Crystal, Symmetry, Theory, Result
MgZn2-type Tc2Y, -, DFT (r2SCAN), avg. Bader vol. (Y) 14.4 Å³; avg. Bader vol. (Tc) 20.3 Å³
AuAg4Y, "F-43m, #216", DFT (r2SCAN), avg. Bader vol. (Y) 15.9 Å³; avg. Bader vol. (Ag) 18.4 Å³; avg. Bader vol. (Au) 25.6 Å³
YSc2Pt, Cmcm, DFT (r2SCAN), avg. Bader vol. (Y) 21.0 Å³; avg. Bader vol. (Sc) 16.9 Å³; avg. Bader vol. (Pt) 40.8 Å³
HfZrBiSb, P-6m2, r²SCAN+rVV10, avg. Bader vol. (Hf) 16.4 Å³; avg. Bader vol. (Zr) 16.7 Å³; avg. Bader vol. (Bi) 34.9 Å³; avg. Bader vol. (Sb) 32.5 Å³
Bi4Au3CaBa2, "P-4m2, #115", r²SCAN+rVV10, avg. Bader vol. (Ba) 29.4 Å³; avg. Bader vol. (Ca) 15.1 Å³; avg. Bader vol. (Au) 30.2 Å³; avg. Bader vol. (Bi) 34.2 Å³
CdC12N2H10Br2, "P-1, #2", r²SCAN+rVV10, avg. Bader vol. (N) 13.8 Å³; avg. Bader vol. (H) 6.0 Å³; avg. Bader vol. (Cd) 16.3 Å³; avg. Bader vol. (C) 10.6 Å³; avg. Bader vol. (Br) 35.7 Å³
La6CaTe8, "Fm-3m, #225", r²SCAN+rVV10, avg. Bader vol. (Ca) 14.9 Å³; avg. Bader vol. (La) 24.4 Å³; avg. Bader vol. (Te) 46.3 Å³
SnPt6Ba2Ge, "C2/m, #12", DFT (r2SCAN), avg. Bader vol. (Ba) 25.9 Å³; avg. Bader vol. (Pt) 23.8 Å³; avg. Bader vol. (Sn) 19.9 Å³; avg. Bader vol. (Ge) 15.2 Å³
AgPdLa2As2O2, "P-4m2, #115", DFT (r2SCAN), avg. Bader vol. (La) 19.9 Å³; avg. Bader vol. (Pd) 19.5 Å³; avg. Bader vol. (Ag) 18.3 Å³; avg. Bader vol. (As) 24.1 Å³; avg. Bader vol. (O) 13.6 Å³
Zr7In3N2, Cmmm, DFT (r2SCAN), avg. Bader vol. (Zr) 17.1 Å³; avg. Bader vol. (In) 28.3 Å³; avg. Bader vol. (N) 12.2 Å³
Al2SrBa2Sb4, "C2/m, #12", r²SCAN+rVV10, avg. Bader vol. (Ba) 30.6 Å³; avg. Bader vol. (Sr) 19.9 Å³; avg. Bader vol. (Al) 11.8 Å³; avg. Bader vol. (Sb) 48.9 Å³
LaMg4Ni2, Cmmm, DFT (r2SCAN), avg. Bader vol. (La) 23.7 Å³; avg. Bader vol. (Mg) 12.3 Å³; avg. Bader vol. (Ni) 35.1 Å³
NaNpO5C, "Pmn21, #31", r²SCAN+U, avg. Bader vol. (Na) 9.0 Å³; avg. Bader vol. (Np) 15.7 Å³; avg. Bader vol. (C) 3.4 Å³; avg. Bader vol. (O) 16.6 Å³
IrTi3S8, "R-3m, #166", r²SCAN+rVV10, avg. Bader vol. (Ti) 8.6 Å³; avg. Bader vol. (Ir) 15.2 Å³; avg. Bader vol. (S) 23.9 Å³
Zn3CuSc6, "P21/m, #11", DFT (r2SCAN), avg. Bader vol. (Sc) 13.4 Å³; avg. Bader vol. (Cu) 29.8 Å³; avg. Bader vol. (Zn) 27.8 Å³
Zr2TiRh4As4, Pm, DFT (r2SCAN), avg. Bader vol. (Zr) 13.5 Å³; avg. Bader vol. (Ti) 10.6 Å³; avg. Bader vol. (Rh) 18.1 Å³; avg. Bader vol. (As) 19.2 Å³